Relaxed structures from a DFT study of one impact of a neutral 5 eV Cl atom on Si(100)-(2×1), with one Cl on each dimer atom; incident along the normal, on a line that passes 1.91 Å from Si 1.2 Å below the top and 0.14 Å from Si 2.5 Å below the top

They can include metastable forms, forms that only their symmetry keeps from distorting, and reference structures, such as a clean host or a free molecule. Many lattices were held, and may come from another functional. Learned potentials proposed many of the starting structures, and made any amorphous part.

A slab after an impact (17 Cl, 32 H and 144 Si atoms, net moment 1 μB), relaxed in r2SCAN with the first 64 atoms held:
193
Lattice="10.8715 10.8715 0 -10.8715 10.8715 0 0 0 27.6" pbc="T T F"
H 0.805 0.805 2.004
H 1.913 1.913 2.004
H -1.914 3.522 2
H 3.523 3.523 2.004
H -0.804 4.632 2
H 4.63 4.63 2.004
H -4.63 6.241 2.004
H 0.804 6.24 2
H 6.241 6.241 2.004
H -3.523 7.348 2.004
H 1.914 7.35 2
H 7.348 7.348 2.004
H -7.35 8.958 2
H -1.913 8.959 2.004
H 3.522 8.958 2
H 8.959 8.959 2.004
H -6.24 10.068 2
H -0.805 10.066 2.004
H 4.632 10.068 2
H 10.066 10.066 2.004
H -4.632 11.675 2
H 0.805 11.677 2.004
H 6.24 11.675 2
H -3.522 12.786 2
H 1.913 12.784 2.004
H 7.35 12.786 2
H -1.914 14.393 2
H 3.523 14.395 2.004
H -0.804 15.503 2
H 4.63 15.502 2.004
H 0.804 17.111 2
H 1.914 18.221 2
Si 0 0 2.927
Si -2.718 2.718 2.927
Si 2.718 2.718 2.927
Si -5.436 5.436 2.927
Si 0 5.436 2.927
Si 5.436 5.436 2.927
Si -8.154 8.154 2.927
Si -2.718 8.154 2.927
Si 2.718 8.154 2.927
Si 8.154 8.154 2.927
Si -5.436 10.872 2.927
Si 0 10.872 2.927
Si 5.436 10.872 2.927
Si -2.718 13.589 2.927
Si 2.718 13.589 2.927
Si 0 16.307 2.927
Si -1.359 1.359 4.286
Si -4.077 4.077 4.286
Si 1.359 4.077 4.286
Si -6.795 6.795 4.286
Si -1.359 6.795 4.286
Si 4.077 6.795 4.286
Si -9.513 9.513 4.286
Si -4.077 9.513 4.286
Si 1.359 9.513 4.286
Si 6.795 9.513 4.286
Si -6.795 12.231 4.286
Si -1.359 12.231 4.286
Si 4.077 12.231 4.286
Si -4.077 14.948 4.286
Si 1.359 14.948 4.286
Si -1.359 17.666 4.286
Si 0.007 2.711 5.65
Si -2.714 5.432 5.619
Si -5.436 8.154 5.648
Si 0.002 8.154 5.623
Si -8.153 10.87 5.623
Si -2.72 10.873 5.649
Si 2.719 10.871 5.623
Si -5.435 13.589 5.624
Si -0.004 13.594 5.649
Si 5.435 13.588 5.623
Si -2.718 16.308 5.623
Si 2.716 16.309 5.649
Si 0 19.024 5.624
Si 2.725 5.431 5.651
Si 5.442 8.148 5.651
Si 8.159 10.865 5.652
Si -1.368 4.086 6.982
Si -4.06 6.777 6.979
Si 1.347 6.805 6.985
Si -6.811 9.527 6.99
Si -1.345 9.501 6.987
Si 4.065 9.524 6.988
Si -9.491 12.209 6.996
Si -4.092 12.246 6.992
Si 1.37 12.218 6.99
Si 6.784 12.243 6.985
Si -6.769 14.933 6.999
Si 4.087 14.933 6.988
Si -1.377 14.966 6.995
Si -4.058 17.647 7.001
Si 1.343 17.681 6.993
Si -1.344 20.358 7
Si -2.735 2.739 8.335
Si -5.403 5.404 8.331
Si -0.021 5.453 8.335
Si -2.688 8.119 8.33
Si -8.18 8.179 8.345
Si 2.696 8.171 8.335
Si 0.027 10.849 8.345
Si -5.462 10.897 8.344
Si 5.418 10.893 8.335
Si -8.116 13.557 8.348
Si -2.752 13.622 8.348
Si 2.739 13.561 8.345
Si -0.033 16.339 8.347
Si 0.032 21.706 8.348
Si -5.397 16.276 8.363
Si -2.687 18.985 8.363
Si -1.353 1.353 9.608
Si 1.365 4.07 9.609
Si -6.787 6.788 9.597
Si 4.08 6.793 9.621
Si -4.072 9.503 9.596
Si 6.796 9.509 9.621
Si -1.372 12.242 9.624
Si 1.347 14.961 9.624
Si -4.064 4.076 9.764
Si -1.36 6.781 9.764
Si 1.356 9.502 9.766
Si -6.783 12.23 9.794
Si 4.088 12.233 9.765
Si -4.061 14.945 9.817
Si -1.356 17.65 9.816
Si 1.359 20.372 9.794
Si 0.006 2.711 10.928
Si 2.719 5.429 10.932
Si -5.423 8.139 10.915
Si 5.435 8.153 10.942
Si -2.722 10.857 10.925
Si 8.16 10.87 10.932
Si 0.025 13.564 10.92
Si 2.731 16.31 10.927
Si -0.003 8.134 11.147
Si 2.723 10.866 11.129
Si 5.454 13.592 11.147
Si -2.71 5.426 11.163
Si -8.146 10.864 11.173
Si -5.426 13.587 11.199
Si -2.712 16.301 11.228
Si 0.002 19.014 11.199
Si 1.297 1.42 12.411
Si -1.287 4.003 12.409
Si 4.012 4.151 12.426
Si 1.414 6.723 12.4
Si -4.134 6.851 12.404
Si -6.714 9.431 12.39
Si 4.129 9.46 12.399
Si -1.424 9.551 12.385
Si 9.439 9.576 12.426
Si -3.994 12.145 12.421
Si 6.865 12.175 12.4
Si 1.305 12.284 12.387
Si 4.037 15.011 12.387
Si 1.444 17.583 12.423
Si 6.712 6.877 12.469
Si -1.56 15.149 13.024
Si -0.502 0.505 13.616
Si -2.213 2.215 13.62
Si 2.214 3.217 13.619
Si 0.504 4.928 13.617
Si -5.928 5.931 13.614
Si 4.878 5.97 13.646
Si -7.628 7.649 13.613
Si 3.186 7.678 13.604
Si -3.214 8.645 13.614
Si 7.619 8.712 13.645
Si -4.931 10.347 13.612
Si 5.911 10.404 13.605
Si -0.454 11.314 13.588
Si 2.276 14.041 13.591
Si -2.19 12.963 13.7
Si 0.627 15.778 13.701
Cl -2.575 16.168 14.59
Cl -8.082 8.202 15.544
Cl 2.688 8.182 15.537
Cl -5.48 10.797 15.544
Cl 0.11 10.773 15.492
Cl 5.406 10.901 15.539
Cl 2.818 13.474 15.494
Cl 5.434 16.297 15.55
Cl 0.002 0.031 15.556
Cl -2.703 2.702 15.562
Cl 2.69 2.713 15.559
Cl 0.015 5.419 15.557
Cl 5.164 5.527 15.637
Cl -2.711 8.157 15.55
Cl 8.061 8.426 15.635
Cl -2.702 13.023 15.701
Cl 0.566 16.288 15.702
